DFT results

When the gas-phase dissociative ionization e⁻ + Ru(allyl)I(CO) → Ru(allyl)I⁺ + CO + 2 e⁻ is calculated with B2GP-PLYP-D3(BJ)//ωB97X-D3(BJ) (remark: not checked against measurements; a ground state's spin is unsure), the minimum energy thermochemically required for the reaction at 0 K is 10.07 eV.
We ran r2SCAN-D4//ωB97X-D3(BJ) on the gas-phase ion-pair formation e⁻ + RhCp(thf) → RhCp⁻ + THF⁺ + e⁻ (thf: tetrahydrofuran) (remark: not checked against measurements) and found that its minimum energy thermochemically required for the reaction at 0 K is 9.03 eV.